DFT results

PBEsol gives cubic ReTa3 (Fm-3m, cubic) a volume per atom of 16.6 Å³/atom.
the study of a defect (r2SCAN, along one configuration coordinate) gives a P_S center in triclinic AlBeZn3AsS4 (P1, triclinic) a width of the acceptor-related luminescence band at room temperature of 0.32 eV and a total Huang-Rhys (HR) factor of the defect centre of 8.8.
r2SCAN+rVV10 gives hexagonal Rh9Ca2Li3As7 (P-6, hexagonal) a shear modulus G of 50 GPa and a modulus of elasticity of 133 GPa.
r²SCAN gives orthorhombic Y3O4F (Cmc21, orthorhombic) a density of 4.31 g/cm3, an energy relative to competing phases of 62 meV atom⁻¹ and a cohesive energy of the solid of 7.01 eV/atom.
r2SCAN+rVV10 predicts that monoclinic AlBeCsTe3(001) surface (C2/c, monoclinic) has an ionisation energy of 4.34 eV.
HSE06+D3 gives trigonal TeSe (P3221, trigonal) a net magnetization of 0.00 μB per atom.
r²SCAN gives tetragonal AlPd4CsGe2 (P4/mmm, tetragonal) a ΔH_f of -0.44 eV/atom.
r²SCAN predicts that tetragonal ZnCo4FeSi2 (P4/mmm, tetragonal) has a density of 7.92 g/cm3, an energy relative to competing phases of 18 meV atom⁻¹, a cohesive energy of the solid of 4.62 eV/atom and a density of states at the Fermi energy of 0.26 per eV per atom.
r²SCAN gives rhombohedral BaCN2 (NSP calculation) a density of 3.68 g/cm3 and a cohesive energy of the solid of 5.69 eV/atom. When BaCN2 (orthorhombic, Pn21a or Pnma) is measured, the density is 3.11 g/cm³ (single crystal, X-ray density, X-ray diffraction).
r2SCAN+rVV10 gives a neutral Te vacancy in AgIn3As2Te2 (P-4m2) (Te-rich) a ΔE_f of 2.12 eV.
r2SCAN, against HSE06's band edges gives a Mg_i center in Al2Ca3Ge3O12 garnet a depth of the donor charge transition level from the CBM of 1.88 eV and a deepest defect level measured from the nearest band edge of 1.88 eV.
the study of a defect (r2SCAN+rVV10, against HSE06's band edges, with one trapped carrier's self-interaction removed) gives a S_Cl center in monoclinic SnPbK2Br2Cl4 (P21/c, monoclinic) a defect formation energy for a midgap Fermi level, minimized over the allowed atomic chemical potentials of -0.02 eV.
r²SCAN gives a V_O^{0} center in monoclinic Al5O10As (P2/m, monoclinic) (O-rich chemical potentials) a ΔE_f of 1.94 eV.
r2SCAN+rVV10 predicts that triclinic Sn15In31NbSbTe16 (P1, triclinic) has a ΔH_f of -0.17 eV/atom.
HSE06 predicts that half-Heusler CoZrSb (F-43m, cubic) has a calculated energy gap of 1.58 eV.
r²SCAN predicts that hexagonal W3NbInSe8 (P63/mmc, hexagonal) has a density of 7.04 g/cm3, an energy relative to competing phases of 39 meV atom⁻¹ and a cohesive energy of the solid of 4.73 eV/atom.
r2SCAN+rVV10 gives the (0001) surface of Mg3Pd2Te7 (P-3m1) an E_vac − E_F of 6.35 eV.
r2SCAN+rVV10 gives orthorhombic Sb4TeSe5 (Pmn21, orthorhombic) a ΔH_f of -0.25 eV/atom.
r²SCAN predicts that BaCaGeO4 (Pnma) has a volume per atom of 15.6 Å³/atom.
r²SCAN predicts that cubic Os3CoSi4(110) surface (Im-3m, cubic) has a specific surface energy of 1.40 J/m2.
r²SCAN gives orthorhombic AlCu3Ho3Si2(010) surface (Amm2, orthorhombic) an E_vac − E_F of 3.05 eV.
r2SCAN+D4 predicts that the (100) surface of CuScI4 (C2/m) has a specific surface energy of 0.14 J/m2.
HSE06 predicts that cubic PdScAs (F-43m, cubic) has a calculated E_g (direct) of 1.04 eV and a calculated band gap including spin-orbit coupling of 0.70 eV.
RPBE predicts that hexagonal Ni12Nd2P7(10-10) surface (P-6, hexagonal) has a carbon adsorption energy calculated with the RPBE functional of 2.72 eV, an oxygen adsorption energy calculated with the RPBE functional of -1.02 eV and a RPBE adsorption energy of C relative to that of O of 3.74 eV.